crystal  space group  system  theory  remark  surface energy σ [J/m^2]
NaCuSe(100) slab  P4/nmm, no. 129  10.1 Å film  revPBE  doubtful: it includes the strain energy of another functional's geometry  0.26